- ZnGaAsS (11-20) surface (R3m), film thickness 17.6 Å: r²SCAN+D3(BJ) surface energy γ 0.75 J/m²
- Fr₂KYBr₆ (Fm-3m): SG4 theoretical energy gap 4.14 eV
- CrRh₂Co (I4/mmm): PBEsol+DMFT largest screened d-shell local moment in the paramagnetic phase 1.467 Bohr magnetons, largest instantaneous d-shell moment m_inst 2.576 Bohr magnetons
- In₃AlO₆ (11-20) surface (P-6m2), film thickness 6.8 Å: hybrid DFT (HSE06) conduction band minimum below the vacuum level 4.30 eV
- MnCo₂Se₆ (C2/m), nanosheet, 2L: r²SCAN+rVV10 net magnetic moment μ 0.31 μ_B/atom
- velikite (Cu₂HgSnS₄), substitutional germanium impurity at the copper site, 1 in every 8 substituted: DFT (LDA) (remark: doubtful: it includes the strain energy of another functional's geometry) ΔE_sub 1.98 eV
- Sr₂YRh₄Sb₃ (P-4m2), neutral antimony vacancy defect (5-fold site), 30-site supercell: DFT (PBEsol) near-Fermi-level density of states (DOS, window half-width ≈ 0.4 eV) 0.634 states/eV per atom
- WMo₉ (110) surface (P4/mmm), film thickness 6.6 Å: DFT (PBEsol) surface energy γ 3.25 J/m²
- GaAl₅P₆ (P-4m2), neutral gallium-on-aluminum antisite (site 3 of 3), 48-site supercell: TASK theoretical width of the largest electronic gap close to E_F 2.448 eV, theoretical occupied-unoccupied gap 2.448 eV
- Y₂Fe₃Si (P6₃/mmc): PET-OMat-S (machine-learned potential) elastic tensor component C44 43.32 GPa, Poisson's ratio from the Hill-averaged bulk and shear moduli 0.228, longitudinal sound velocity v_l (polycrystalline) 4.785 km/s, isotropic aggregate V_S 2.839 km/s, Debye temperature Θ_D from the average sound velocity 372.8 K
- CaY₃Ni₈ (Cm), substitutional zinc impurity at the nickel site (site 3 of 4), 1 in every 24 substituted: hybrid DFT (HSE06) near-Fermi-level density of states (DOS, window half-width ≈ 0.4 eV) 0.411 states/eV per atom
- TiVN (P3m1), (11-20) surface, 7.2 Å film: DFT (PBEsol) near-Fermi-level density of states (DOS, window half-width ≈ 0.2 eV) 0.708 states/eV per atom, spin polarization around the Fermi energy 9.11 %, largest on-site spin moment 0.559 Bohr magnetons
- LaY2Cu2Al7 (C2/m), neutral Al vacancy (7-fold site), 36-atom cell: DFT (PBEsol) near-Fermi-level density of states (DOS, window half-width ≈ 0.4 eV) 0.465 states/eV per atom
- MgZnSiO₄ (Cm): DFT (PBEsol) theoretical width of the largest electronic gap close to E_F 2.345 eV, theoretical occupied-unoccupied gap 2.345 eV
- Y2RhSn (P21/m), (100) surface, 17.4 Å film: DFT (PBEsol) E_vac − E_F 3.83 eV
- BaAuSbSe₃ (P2₁/m), substitutional magnesium impurity at the antimony site, 1 in every 4 substituted: rMS-RPBEl near-Fermi-level density of states (DOS, window half-width ≈ 0.4 eV) 0.058 states/eV per atom